First-principles data

Formula & Symmetry & System & Functional & Remark & Result & lab value \\
\hline
orthorhombic Ga$_3$Al$_2$P$_4$Sb & Imm2 & +1.5% biaxial strain parallel to (001) & PET-OMAD-S (machine-learned potential) & - & volume per atom 22.1 Å3/atom & - \\
trigonal Hf$_3$NbC$_2$Si$_2$ & P3m1 & - & PBEsol & - & density of states within about 0.2 eV of the Fermi energy 0.452 states/eV per atom & - \\
monoclinic NiPdGe$_2$ & P2$_1$/m & - & r²SCAN & - & mean bond length between the Pd site and its 6 nearest neighbours 2.581 Å & - \\
triclinic PtCu$_4$Ni$_2$ & P-1 & - & PET-OMat-S (machine-learned potential) & - & volume per atom 12.1 Å3/atom & - \\
rhombohedral SrFeBi$_2$O$_6$ & R3 & ε_[0001] = +2%, uniaxial & PET-OMat-S (machine-learned potential) & - & strain energy per atom 1.673 meV/atom; longitudinal stress in uniaxial tension (+) or compression (−) 1.668 GPa & - \\
rhombohedral Nb$_4$W$_2$CoAl & R-3m & - & r²SCAN & - & density ρ 10.44 g/cm³; average nearest-neighbor distance ⟨d$_{NN}$⟩ 2.724 Å; lattice parameter a 4.529 Å; c 22.18 Å; mean bond length between the Al site and its 8 nearest neighbours 2.814 Å & - \\
VAs & I41md & - & GAM & - & bulk elastic modulus 146 GPa & - \\
orthorhombic Fe$_4$PtPdNi$_2$ & Cmmm & at 5 GPa & PBEsol & - & density of states within about 0.2 eV of the Fermi energy 0.602 states/eV per atom; spin polarisation in the vicinity of the Fermi level -42.21 %; largest local spin magnetic moment μ$_{spin}$ 2.668 μ_B; orbital moment of the most magnetic element 0.049 μ_B & - \\
rhombohedral RbYIn$_2$I$_6$ & R3 & - & HSE06 & - & volume per atom 49.3 Å3/atom & - \\
rhombohedral Rh$_4$Fe & R-3m & - & PET-OMat-S (machine-learned potential) & - & bulk elastic modulus 174 GPa & - \\
trigonal Ti$_3$SeTe$_5$ & P3m1 & - & HSE06+D3(BJ) & doubtful: it includes the strain energy of another functional's geometry & enthalpy of formation -0.88 eV/atom & - \\
SrCa2Cu9 & R-3m & - & MACE-MPA-0 (machine-learned potential) & - & elastic modulus C$_{44}$ 29.49 GPa; Poisson's ratio (Hill) 0.319; isotropic aggregate V$_P$ 4.102 km s⁻¹; polycrystalline transverse sound velocity 2.114 km s⁻¹; θ$_D$ from the mean sound velocity 274.3 K & - \\
tetragonal LaSF & P4/nmm & -0.5% biaxial strain parallel to (001) & LDA & - & theoretical E$_g$ 1.12 eV & unstrained LaSF (tetragonal, PbFCl type, P4/nmm): optical gap = 3.0 eV (diffuse reflectance) \\
triclinic GaB$_4$As$_3$PSb & P1 & at 3 GPa & PBEsol & - & hole eff. mass (directional harmonic avg.) 0.230 mₑ & - \\
monoclinic Cu$_2$MnSiS$_3$Se & Cm & - & PBEsol & - & electron effective mass 1.51 mₑ & - \\
Li2NiBr5 & Cm & - & HSE06 & - & net spin moment 0.00 μB/atom & - \\
cubic Pd$_3$Mg$_7$ & Im-3m & - & PBEsol & doubtful & density of states within about 0.4 eV of the Fermi energy 0.373 states/eV per atom & - \\
cubic ZrAuIn & F-43m & - & PBEsol & - & volume per atom 22.0 Å3/atom & - \\
rhombohedral AcOH & R-3m & - & GAM & - & bulk elastic modulus 70 GPa & - \\
tetragonal BeMnS$_2$ & I-42d & - & LDA & - & net spin moment 0.00 μB/atom & - \\
monoclinic La$_6$In$_3$PSe$_2$ & C2/m & - & r²SCAN & - & enthalpy of formation -1.31 eV/atom & - \\
tetragonal Ba$_5$Hf$_4$Se$_{13}$ & I4/mmm & keeping the Ba$_5$Hf$_4$S$_{13}$ lattice & HSE06 & - & theoretical E$_g$ 0.28 eV & - \\
tetragonal SrFeAlSe$_4$ & P4/nbm & - & PBEsol & - & volume per atom 25.6 Å3/atom & - \\
orthorhombic Y$_4$CoTe$_3$ & Cmmm & - & r²SCAN & - & theoretical E$_g$ 0.00 eV & - \\